r²SCAN+rVV10 with HSE06 band edges run on zinc telluride (110) [F-43m]/copper aluminum oxide (01-12) [R-3m] finished: ΔEv (film relative to the substrate) = 0.99 eV, ΔEc (film relative to the substrate) = -0.48 eV
r²SCAN+rVV10 with HSE06 band edges run on zirconia(101) [P42/nmc]/Cu3AsS4(010) [Pmn21] finished: ΔEv (film relative to the substrate) = -3.07 eV, ΔEc (film relative to the substrate) = 1.65 eV
r²SCAN+rVV10 with HSE06 band edges run on NaMgAs(001) [P4/nmm]/ScPdSb(110) [F-43m] finished: ΔEv (film relative to the substrate) = -1.14 eV, ΔEc (film relative to the substrate) = 0.21 eV
r²SCAN+rVV10 with HSE06 band edges run on magnesium germanium phosphide (001) [I-42d]/lithium orthoniobate (100) [I-43m] finished: ΔEv (film relative to the substrate) = 3.34 eV, ΔEc (film relative to the substrate) = -0.06 eV